DFT results

Compound & System & Method & Result \\
\hline
interstitial fluorine just below the ruthenium (10-10) surface & 7 F adatoms per cell (10.1 nm⁻²), the most weakly bound one moved to its preferred site between 2.15 and 4.3 Å deep while the rest remain adsorbed & rev-vdW-DF2 & vibrational frequency of F in the fixed host (lowest of three modes) 273 cm⁻¹; vibrational frequency of F in the fixed host (middle of three modes) 424 cm⁻¹; vibrational frequency of F in the fixed host (highest of three modes) 540 cm⁻¹ \\
transition state for F diffusion into the Si-terminated tetragonal WSi2(112) surface & the least strongly bound of 4.8 F/nm² adsorbed atoms (4 per cell), the others staying on the surface, on the path between its preferred site in the top 2.15 Å and its preferred site 2.15 to 4.3 Å below the surface & rev-vdW-DF2 & vibrational frequency of F in the fixed host (lower of two modes across the path) 215 cm⁻¹; vibrational frequency of F in the fixed host (higher of two modes across the path) 554 cm⁻¹ \\